Computed values

Formula & Space group & Case & Theory & Remark & Valence band maximum below the vacuum level [eV] \\
\hline
Cd1 Mg5 S6 & - & (010) thin film, ~11 Å thick ({110} of the parent cubic lattice) & SG4 & - & 4.9 \\
KPb2C2O6F & P63/mmc & sheet, 2 layers & TASK & - & 5.3 \\
Ag2 Cd1 Ge1 Se2 Te2(110) & Fmm2, #42 & slab thickness = 15.3 Å & GGA-PBEsol & - & 5.1 \\
I6 Li2 Se1 & R$\bar{3}$, #148 & two-dimensional (2D) nanosheet, 3 monolayers & r2SCAN+D4 & - & 6.6 \\
N7 Sc5 Y2(001) & C2/m, #12 & slab thickness = 14.3 Å & r²SCAN & - & 4.1 \\
Al2 As4 In3 P1(100) & Imm2, #44 & slab thickness = 8.3 Å & r²SCAN & - & 5.3 \\
Ba1 In1 P1(100) & Pnma, #62 & slab thickness = 3.8 Å & HSE & - & 3.2 \\
La1 Ni1 Sb1(11$\bar{2}$0) & P6$_{3}$/mmc, #194 & slab thickness = 4.4 Å & r2SCAN+rVV10 & - & 3.9 \\
alpha-Sn & Fd-3m & (311) surface, 7.9 Å film, hydrogen-capped & r2SCAN+rVV10 & - & 5.0 \\
As1 Au1 O4(100) & I$\bar{4}$, #82 & slab thickness = 12.1 Å & r2SCAN+D3(BJ) & - & 8.2 \\
PtSSe & R-3m & sheet, 4 layers & optB88-vdW & - & 5.6 \\
CoC$_{4}$N$_{2}$H$_{4}$Cl$_{2}$ & - & neutral antisite N on the C sublattice in a sheet, 26 atoms/cell & HSE & doubtful & 5.6 \\